- intermetallic Mn4FeAl5 (P4/mmm), (110) surface plane, 7.9 Å film: hybrid DFT (HSE06) density of states within about 0.2 eV of the Fermi level 0.346 states/eV per atom, spin polarisation near the Fermi level -25.17 %, largest spin moment on one atom 3.892 μB
- intermetallic BaLa2Co (P-3m1): MACE-MPA-0 (machine-learned potential) volume 37 Å³/atom
- magnesium silver indium selenide (Mg2AgInSe4) (I-42m): SCAN (remark: doubtful: it includes the strain energy of another functional's geometry) energy of formation -1.0 eV/atom
- Hf2Sb (I4/mmm), Cd substituting for Sb, 1 in 16: MACE-MPA-0 (machine-learned potential) substitution energy 1.5 eV
- double perovskite Ba2MgUO6, fluorine substitutional on oxygen, 1 in 18: vdW-DF2 (remark: doubtful: it includes the strain energy of another functional's geometry) substitution energy -0.9 eV
- platinum zinc arsenide (Pt5ZnAs) (P4/mmm), neutral antisite zinc on the arsenic sublattice, 28-atom cell, from the pure elements: DFT (PBEsol) defect formation energy 0.9 eV
- GeBiSbSe4 (Pm): DFT (LDA) (remark: doubtful: it includes the strain energy of another functional's geometry) energy of mixing from GeBi2Se4 and GeSb2Se4 in the R3m structure 0.697 meV/atom
- CsSbF4 (C2), (100) surface plane, 7.5 Å film: DFT (PBEsol) electron affinity 2.4 eV
- zirconium platinum germanide (Zr2PtGe) (P2_1/m), (010) surface plane, 3.9 Å film: DFT (LDA) density of states within about 0.2 eV of the Fermi level 1.129 states/eV per atom
- hafnium titanium arsenide (Hf3TiAs4) (P3m1), (11-20) surface plane, 5.6 Å film: SOGGA density of states within about 0.2 eV of the Fermi level 0.489 states/eV per atom
- HgP2 (P63/mmc), Ag substituting for Hg, 12.5% Ag: vdW-DF3-opt2 calculated widest gap near the Fermi level 0.255 eV, calculated gap between filled and empty levels 0.000 eV
- cesium tungsten bromide (Cs2WBr6) (Fm-3m), (111) surface plane, 18.3 Å film: LDA+SOC (remark: doubtful: it includes the strain energy of another functional's geometry) surface energy 0.1 J/m2
- vanadium molybdenum silicide (VMoSi), film with its surfaces parallel to the (10-10) planes, about 12 Å thick (on the ordered crystal's own axes): hybrid DFT (HSE06) calculated band gap 0.0 eV
- Ga3AlPAs3 (P3m1), (11-20) surface plane, 4.0 Å film: r2SCAN+D4 ionization energy 5.9 eV
- intermetallic La3Co2Ni4 (C2/m), (010) surface plane, 4.0 Å film: hybrid DFT (HSE06) density of states within about 0.2 eV of the Fermi level 0.405 states/eV per atom, spin polarisation near the Fermi level 8.78 %, largest spin moment on one atom 1.930 μB
- In2TeSe (R-3m), sulfur substitutional on selenium, 1 in 7: optB88-vdW density of states within about 0.4 eV of the Fermi level 0.480 states/eV per atom
- BaCa3Se4 (P63/mmc), neutral Se vacancy (next to 3 Ba and 3 Ca), 48-atom cell: DFT (LDA) (remark: doubtful) calculated widest gap near the Fermi level 1.567 eV
- intermetallic MoNi9Ga2 (P4/mmm), neutral nickel vacancy defect (site 1 of 4), 48-atom cell: r2SCAN+rVV10 density of states within about 0.4 eV of the Fermi level 0.694 states/eV per atom
- intermetallic Pt4CoNiCu8 (P2/m): BEEF-vdW (remark: doubtful: it includes the strain energy of another functional's geometry) energy of formation 0.0 eV/atom
- niobium tungsten palladium silicide (NbWPd2Si2) (P2_1/m), (010) surface plane, 3.7 Å film: hybrid DFT (HSE06) (remark: doubtful: it includes the strain energy of another functional's geometry) surface energy 2.1 J/m2
- silver copper gallium sulfide (AgCu2GaS4) (Pmn2_1), (110) surface plane, 9.7 Å film: DFT (r2SCAN) density of states within about 0.2 eV of the Fermi level 0.674 states/eV per atom
- InAl5P3As3 (P3m1): hybrid DFT (HSE06) (remark: doubtful: it includes the strain energy of another functional's geometry) energy of formation -0.3 eV/atom
- calcium zinc silicide (CaZnSi) (P6_3/mmc), (11-20) surface plane, 6.3 Å film: DFT (r2SCAN) surface energy 1.3 J/m2
- Ba6S5Te (C2/m), neutral sulfur vacancy defect (site 3 of 3), 36-atom cell: DFT (r2SCAN) mean outward shift of the defect site's first shell of neighbours 0.120 Å, largest shift of a host atom 0.146 Å
- A15 Nb3Au, calcium substitutional on gold, 1 in 8: BEEF-vdW (remark: doubtful: it includes the strain energy of another functional's geometry) substitution energy 3.2 eV
- PtSiS3 (C2/m): rev-vdW-DF2 median energy of the optical transitions 5.071 eV
- intermetallic CaMgYZn (P4mm), (110) surface plane, 5.0 Å film: hybrid DFT (HSE06) (remark: doubtful: it includes the strain energy of another functional's geometry) surface energy 0.8 J/m2
- Cu2SbTe3 (Cc), (010) surface, 7.3 Å film: DFT (r2SCAN) mean distance to the nearest neighbour 2.558 Å, distance between the film's outermost nuclei 4.871 Å, shortest distance between two atoms 2.491 Å
- Zr3CoRh2Cu3Si6 (F222): MACE-MPA-0 (machine-learned potential) shear modulus (Hill average) 75.25 GPa, Young's modulus (Hill average) 195.7 GPa, highest zone-centre vibration of the computed cell 454.9 cm⁻¹, energy of mixing from ZrRhCuSi2 and ZrCoCuSi2 in the I-4m2 structure 3.140 meV/atom, Poisson's ratio (Hill average) 0.300, longitudinal speed of sound in a polycrystal 6.213 km/s
- iron silicide (Fe2Si) (P-3m1), chromium substitutional on iron (next to 3 Fe and 5 Si), 1 in 24: DFT (r2SCAN) (remark: doubtful: it includes the strain energy of another functional's geometry) substitution energy 0.5 eV
- lanthanum silver gold oxide (La6AgAuO12) (C2/m): SCAN+rVV10 (remark: doubtful: it includes the strain energy of another functional's geometry) energy of formation -3.0 eV/atom
- GaAl4P2Sb3 (Cm), (010) surface, 4.2 Å film: r2SCAN+rVV10 (remark: doubtful: it includes the strain energy of another functional's geometry) surface energy 0.7 J/m2